1. MgO, complex formed by substitutional Na on the Mg site and substitutional B on the Mg site (NaMg–BMg), charge 0, atom: B with 3 O at 1.40 to 1.43 Å, 2 Mg at 2.43 to 2.44 Å and 1 Na at 2.44 Å, part of the defect: r2SCAN ground-state Bader charge of B 2.36 e